| compound | space group | functional | theoretical smallest direct band-gap energy Eg,dir [eV] |
|---|---|---|---|
| Ta2Fe3GaAs | R3m | HSE06 | 1.67 |